Calculated properties

[r2SCAN] ordered Ba0.5Sr0.5Te (P4/mmm), (110) face, film thickness 17.0 Å: calculated band gap = 2.10 eV
[HSEsol] AlCuIrZr (F-43m): calculated band gap = 0.00 eV